DFT results

With Eliashberg theory (on r2SCAN's linear response, with PBEsol's spin-orbit correction), we obtain for Hf3Si (Cmcm) (spin-orbit: if heavy) an intrinsic coherence length ξ0 (r²SCAN, SOC-corrected where applicable) of 320 nm, a superconducting gap variation across the Fermi surface (r2SCAN, SOC-corrected where applicable) of 50 % and an electron–phonon coupling constant times mean square phonon energy of 112 meV².